Simulation summary

Q: What does r2SCAN+rVV10 give for the ligand transfer O* + NbF5 → O-NbF4* + F*, which hands F to a top Si atom (originally bonded to 4 O) on amorphous SiO2 with 1.4 free OH per nm² (1.45 nm² cell) (remark: one patch of a glass that a learned potential made; the site is in a strained three-membered ring; the surface is metastable, as it has a lower form)?
A: The ZPE correction to the activation energy from the adsorbed state is 0.02 eV, the difference in zero-point vibrational energy between the transition state and the separated reactants is 0.08 eV, the zero-point correction to the adsorption energy before reaction is 0.06 eV and the ZPVE correction to ΔE_rxn (product relative to separated reactants) is 0.07 eV.